DFT results

At the LAK on r2SCAN geometries level, a Zn atom (bonded to 4 O at 1.92 to 2.03 Å) in a-In–Ga–Zn–O with cation ratio In:Ga:Zn = 5:1:6 (quenched sample no. 5, free of defects) (remark: such values missed their lab check; a learned potential made the glass) shows a quadrupole coupling C_Q of ⁶⁷Zn of 18.4 MHz.

According to LAK on r2SCAN geometries, a Ga atom (bonded to 4 O; 2.53 Å from the defect) at an O vacancy with one H 2.1 Å away (charge -1; as H on metal; the missing O was bonded to 1 In and 2 Ga; the metals nearest to the vacant site are Ga at 1.4 Å, In at 1.7 Å, Ga at 2.5 Å, Ga at 3.4 Å and Ga at 3.4 Å) in amorphous In-Ga oxide (In:Ga = 1:1) (remark: such values missed their lab check; a learned potential made the glass; the structure isn't a minimum in HSE06; metals trap two of the electrons, and in HSE06 such forms are almost never as stable as charge +1) has a quadrupole coupling C_Q of ⁷¹Ga of -17.1 MHz.

According to DFT-r2SCAN, an O atom (bonded to 1 In and 2 Ga; 3.63 Å from the defect) at interstitial H (charge -1; as a hydroxyl; nearest metals Zn at 2.6 Å, In at 2.7 Å, Ga at 3.4 Å, Ga at 3.5 Å and Zn at 3.6 Å) in underdense amorphous InGaZnO4 of density 5.24 g/cm³ (remark: not checked against measurements; a learned potential made the glass; metals trap two of the electrons, and in HSE06 such forms are almost never as stable as charge +1; includes a lasting rearrangement of the glass; without the cell's charged background, about 0.2 eV higher per unit of positive charge; with the core hole its sign may differ) has an initial-state O 1s binding-energy shift (relative to its element's mean in the defect-free film) of 0.35 eV and an initial-state O 1s binding-energy shift (relative to the same atom without the defect) of -0.05 eV.

At the DD-r2SCAN level, the point defect Ag_{Ga} in CuAu-I ordered In0.5Ga0.5As (P-4m2, No. 115) (M_tot = 0 μ_B at q = 0, M_tot = 1 μ_B at q = -1) (remark: the spin is unsure; such values missed their lab check) shows an emission width at 0 K (electron capture at charge 0) of 0.07 eV and an emission width at 0 K (hole capture at charge -1) of 0.07 eV.

According to r2SCAN+rVV10, HBr/a-HfO2 (coverage 5.0 nm⁻², clean starting surface) (1.20 nm² surface cell) (remark: a rebuilt layer, which a real surface needn't reach; one patch of a glass that a learned potential made) has a mean Bader charge (added Br bonded to 2 Hf) of -0.65 e and a mean Br-Hf bond length (added Br bonded to 2 Hf) of 2.788 Å.

At the harmonic transition-state theory on r2SCAN+rVV10//rev-vdW-DF2 level, the dissociation of adsorbed MoBr4 into adsorbed MoBr3 and Br on CH3-precovered Mo(110) (7.1 CH3 per nm²) (surface cell area 1.12 nm²) (remark: the same calculation in rev-vdW-DF2 missed its lab check on clean surfaces' barriers; may be too fast, as any rise to the separated fragments isn't counted) shows a log10 of the forward rate constant in s⁻¹ (200 °C) of 8.6, a log10 of the forward rate constant in s⁻¹ (300 °C) of 9.3, a log10 of the forward rate constant in s⁻¹ (400 °C) of 9.9 and a log10 of the reaction probability per collision from the gas (300 °C, if the layer doesn't block it) of 0.0.

At the harmonic transition-state theory on rev-vdW-DF2 level, the dissociation of adsorbed SiH2I2 into adsorbed SiH2I and I on Cl-covered, Si-terminated tetragonal MoSi2(112) (8.1 Cl nm⁻²) (surface cell area 1.24 nm²) (remark: this method missed its lab check on clean surfaces' barriers; the surface itself rearranges; the layer rearranges into a higher form than its reference, and a lower one may exist; the layer rearranges into a lower form than its reference; the layer has a lower arrangement that the search missed; may include a further rebuilding of the surface; the barrier may be too low, as DFT didn't follow the whole path) shows a log10 of the backward rate constant in s⁻¹ (300 °C, per site at unit coverages) of 3.3.

According to DFT-r2SCAN, the point defect Cr_{Al} in ordered In0.25Al0.75P (P-43m, No. 215) (chemically ordered alloy) has a unpaired electrons (charge +1) of 2, a unpaired electrons (charge 0) of 3, a unpaired electrons (charge -1) of 4, a unpaired electrons (charge -2) of 5, a local moment on the Cr atom (charge +1, in its PAW sphere) of 2.30 μB and a local moment on the Cr atom (charge 0, in its PAW sphere) of 2.82 μB.

At the DFT-PBEsol level, the band of the antisymmetric Ir-C stretch of CH bonded to two C and Ir (mixed with the rock of CH2 bonded to two C; the lower in wavenumber of 2 such; one mode per cell) at the reacting site after the step O-H* + Ir(EtCp)(cod) → O-Ir(cod)* + EtCpH (cod = 1,5-cyclooctadiene) on (101)-oriented alpha-cristobalite SiO2 with 4.9 Q3 Si-OH surface sites per nm² (cell area 1.6 nm²) (remark: not checked against measurements; another conformer than in r2SCAN+rVV10; the product may have lower forms; rough, from few k-points) shows an infrared intensity (per cell, summed over both in-plane directions) of 3.3 km/mol.

At the r2SCAN+rVV10//rev-vdW-DF2 level, the ZrF3* → ZrF2* + F* step on Al-terminated D0₂₃-ZrAl3(110) (remark: this method puts whole depositions too far uphill) shows a reaction energy (each species adsorbed separately) of 0.00 eV.

At the DFT-r2SCAN level, one impact of a neutral 25 eV Ar atom on Si(100)-(2×1)-Cl (one per dimer atom) with 6.8 F per nm² in place of Cl (vertical incidence, aimed 0.1 Å from the highest Si, line passing 0.59 Å from an F at z = +1.5 Å and 0.10 Å from an Si at z = 0 (z up from the top), slab 0 K) (remark: not checked against measurements; one trajectory, not a mean) shows a lasting energy change (of the relaxed slab and whatever left it, at rest, over the untouched slab and the free projectile) of 3.25 eV.

At the RPBE on rescaled rev-vdW-DF2 geometries level, Ir-doped Pt(111) (one substitutional Ir in the topmost layer) (remark: the same calculation in rev-vdW-DF2 missed its lab check on pure metals) shows a substitution energy (Ir taken from solid Ir, Pt returned to solid Pt) of 0.64 eV and a segregation energy (from the like site 4.6 Å deep, negative if this site is favored) of 0.43 eV.

According to optB88-vdW//rev-vdW-DF2, the reaction Ru(EtCp)(dmpd)* → Ru(dmpd)* + (EtCp)* on Ru(10-15) precovered with 5.9 NH per nm² (1.69 nm² cell, dmpd: 2,4-dimethylpentadienyl) (remark: the same calculation in rev-vdW-DF2 missed its lab check on clean surfaces' barriers; the layer rearranges into a higher form than its reference, and a lower one may exist; the barrier may be far too high, as the path may not begin at the reactant's lowest pose; the saddle has no imaginary mode on a rigid slab; the search may have missed a lower arrangement of the layer) has an activation barrier from the adsorbed reactant of 0.46 eV.

At the HSE06 on r2SCAN geometries level, an O atom (bonded to 3 In; 3.71 Å from the defect) at an O vacancy with one H 4.2 Å away (charge -1; as H on metal; the missing O was bonded to 1 In and 2 Ga; the metals nearest to the vacant site are Zn at 1.7 Å, In at 1.8 Å, In at 2.3 Å, In at 2.4 Å and Ga at 3.5 Å) in a-In–Ga–Zn–O with cation ratio In:Ga:Zn = 4:1:1 (remark: such values missed their lab check; a learned potential made the glass; metals trap two of the electrons, and in HSE06 such forms are almost never as stable as charge +1) shows a quadrupole coupling C_Q of ¹⁷O of 5.73 MHz.

At the DD-PBE0 on HSE06 geometries level, the point defect Co_{Hf} in hafnon (HfSiO4) (charge +1, spin 3, about C1 symmetry, nucleus: O with 1 Si at 1.63 Å, 1 Co at 1.97 Å and 1 Hf at 2.25 Å, 1.97 Å from the atom with the most spin) (remark: a lower, rearranged state exists; the ground state is unsure) shows an isotropic ¹⁷O hyperfine coupling a of -12.8 MHz, an axial ¹⁷O hyperfine coupling b (A∥ = a + 2b) of 1.97 MHz and a net spin on the atom (in its Voronoi cell) of 0.117 electrons.

At the r2SCAN+rVV10 level, the etch reaction Fe(s) + 2 Hhfac(g) → Fe(hfac)2(g) + H2(g) of bulk Fe (Im-3m) shows an overall reaction energy per atom removed of -0.36 eV.